Simulation summary

Calculations on Ga in place of one Si atom in the top plane of the Si-terminated ZrSi2(021) surface (axes c < a < b) with rev-vdW-DF2 yield a vertical position of Ga above the clean surface's outermost atoms of 0.26 Å, a deviation of the gallium atom from the regular lattice position of 0.26 Å, a Ga–Si nearest-neighbour distance of 2.52 Å, a Ga–Zr nearest-neighbour distance of 2.89 Å, a partial charge on Ga from Bader analysis of -0.36 e and a Δr_max (host atoms) of 0.08 Å.
Calculations on Ga_Ta defect at a depth of 0.6 Å in N-terminated ε-TaN(101̄1) (gallium relaxes away from the ideal site) with rev-vdW-DF2 yield a vertical position of Ga above the clean surface's outermost atoms of 0.31 Å, a deviation of the gallium atom from the regular lattice position of 1.09 Å, a Ga–N nearest-neighbour distance of 1.97 Å, a Ga–Ta nearest-neighbour distance of 2.81 Å, a partial charge on Ga from Bader analysis of 0.48 e and a Δr_max (host atoms) of 0.19 Å.